amorphous InGaZnO4 quenched at 270 K/ps, Zn atom (bonded to 4 O at 1.91 to 2.08 Å), defect-free, quenched sample 5
functional: HSE06 on r²SCAN geometries
remark: such values missed their lab check; a learned potential made the glass
⁶⁷Zn NMR quadrupolar coupling parameter C_Q: -18.5 MHz